1. TiSi2(001) (Strukturbericht C54, clean surface), surface Ti atom (bonded to 8 Si, and to S of the adsorbate; level with the adsorbate-free surface's top heavy atom) beside intact adsorbed MeSH, coverage = 0.64/nm2: r2SCAN on r2SCAN+rVV10 geometries (remark: the thin slab distorts; the surface is metastable, as it has a lower form) Ti Bader charge (ground state) 1.27 e, Bader charge of Ti with the core hole (hole charge included) 0.87 e